Calculated properties

aqueous reaction Si(OH)2F-NHSiH3 + H2F3⁻ (Si–N scission, SiN_x cluster model), 3 further explicit waters, etchant at 1 mol/L, associative path by PBE0-D3(BJ)/SMD//B3LYP-D4 (remark: this method missed its lab check; the change with temperature is unreliable; ωB97M-V's Si-N barriers are far below those from measured etch rates) -> log10 of the per-bond transition state theory rate in s⁻¹ at 80 °C in 1 M etchant 4.1